DFT results

Crystal & Symmetry & System & Theory & Electronic density of states near the Fermi level (within about 0.4 eV) [states/eV per atom] & Degree of spin polarisation around E$_F$ [%] & M$_{tot}$ per cell [μB] & Maximum site-projected spin moment [μB] \\
\hline
Pt2Cu3 & C2/m & Co substituting for Pt, 1 in 12 & PBEsol & 0.657 & -18.01 & 2.341 & 1.786 \\